Compound  Space group  Theory  Formation energy from the elements [eV/atom]
C12H10Cl2CdN2O4  P-1  r2SCAN+D3(BJ)  -0.46
trigonal PtCu5Ti4  P3m1  DFT-PBEsol  0.04
monoclinic CBr2OS  P2_1/c  rVV10  -0.49
Li3NpS4  C2/c  MACE-MPA-0 (machine-learned potential)  -1.28